Computed values

[B2GP-PLYP-D3(BJ)//ωB97X-D3(BJ)] the gas-phase ion-pair formation e⁻ + Zr(MeCp)2Me(OMe) → Zr(MeCp)2(OMe)⁺ + CH3⁻ + e⁻ (remark: not checked against measurements): thermochemical threshold at 0 K = 7.93 eV
[B2GP-PLYP-D3(BJ)//ωB97X-D3(BJ)] gas-phase dissociative electron attachment e⁻ + WOCl4(PMe3) → WCl4(PMe3) + O⁻ (remark: not checked against measurements): thermochemical threshold at 0 K = 4.51 eV
[CCSD(T)//ωB97X-D3(BJ)] I⁻ production by DEA to gas-phase CFCl₂I with CFCl₂ as the neutral fragment (remark: not checked against measurements): thermochemical threshold at 0 K = -1.08 eV
[PBE0-D3(BJ)//ωB97X-D3(BJ)] O⁻ production by DEA to gas-phase TaOCl with TaCl as the neutral fragment (remark: not checked against measurements; a ground state's spin is unsure; lacks the spin-orbit correction): thermochemical threshold at 0 K = 6.85 eV
[PBE0-D3(BJ)//ωB97X-D3(BJ)] gas-phase dissociative electron attachment e⁻ + Zn(CH2tBu)Cl → Zn(CH2tBu)⁻ + Cl (remark: not checked against measurements): thermochemical threshold at 0 K = 3.84 eV
[ωB97M-V//ωB97X-D3(BJ)] gas-phase reaction e + BFI → BF + I⁺ + 2e (remark: not checked against measurements): thermochemical threshold at 0 K = 11.41 eV
[r²SCAN-D4//ωB97X-D3(BJ)] F⁻ production by DEA to gas-phase CFBr₂ with CBr₂ as the neutral fragment (remark: not checked against measurements): thermochemical threshold at 0 K = 1.12 eV
[r²SCAN-D4//ωB97X-D3(BJ)] gas-phase dissociative ionization e⁻ + CoCp(C2H4) → CoCp + C2H4⁺ + 2 e⁻ (remark: not checked against measurements): thermochemical threshold at 0 K = 12.38 eV
[PBE0-D3(BJ)//ωB97X-D3(BJ)] gas-phase ion-pair formation e⁻ + Rh(EtCp)(cod) → Rh(EtCp)⁻ + cod⁺ + e⁻, cod: 1,5-cyclooctadiene (remark: not checked against measurements; the double hybrid and the other functionals disagree): thermochemical threshold at 0 K = 11.40 eV
[B2GP-PLYP-D3(BJ)//ωB97X-D3(BJ)] the gas-phase dissociative electron attachment e⁻ + VO(OMe) → VO + OCH3⁻ (remark: not checked against measurements): thermochemical threshold at 0 K = 2.50 eV
[PBE0-D3(BJ)//ωB97X-D3(BJ)] the gas-phase dissociative electron attachment e⁻ + PdF2 → PdF + F⁻ (remark: not checked against measurements; a ground state's spin is unsure): thermochemical threshold at 0 K = -0.15 eV
[CCSD(T)//ωB97X-D3(BJ)] gas-phase dissociative ionization e⁻ + MoMeCl → MoMe + Cl⁺ + 2 e⁻ (remark: not checked against measurements): thermochemical threshold at 0 K = 16.90 eV